We ran r2SCAN on Cu2CrVO4 [P2/m] and found that its site magnetic moment (max.) is 2.39 μB, its volume magnetization μ_0M is 0.00 T and its FM stabilisation energy against the most favourable competing order is -24 meV per magnetic atom.
When AlCr3Te6 [P-31m] is calculated with r2SCAN, the site magnetic moment (max.) is 3.46 μB, the volume magnetization μ_0M is 0.41 T, the Fermi-level spin polarization magnitude is 89 % and the FM stabilisation energy against the most favourable competing order is 24 meV per magnetic atom.
We ran PBEsol on monoclinic Zr2Nb4Mn12Ga9C9 [C2/m] (remark: the magnetic order is undecided) and found that its site magnetic moment (max.) is 0.61 μB, its volume magnetization μ_0M is 0.00 T, its Fermi-level spin polarization magnitude is 0.00 % and its FM stabilisation energy against the most favourable competing order is -2 meV per magnetic atom.
We ran r2SCAN+U on MnScTiO5 [Cmc21] and found that its site magnetic moment (max.) is 3.23 μB, its volume magnetization μ_0M is 0.00 T and its FM stabilisation energy against the most favourable competing order is -1 meV per magnetic atom.